crystal; space group; functional; result
Pd3Cu overlayer on Rh-covered Ir(111) (strain +2%); -; VASP (RPBE); mean d-band energy -1.78 eV
hexagonal LiBaN; P63/mmc; GGA-PBE; magnetization M 0.0 μ_B/atom